Calculated properties

1. Ba3AlAs3 (Cmce), C on As's site: r²SCAN+rVV10, against HSE06's band edges depth of the deepest carbon defect level 0.48 eV, position of the defect's donor level below E<sub>CBM</sub> 1.10 eV, C acceptor binding energy measured from the VBM 0.48 eV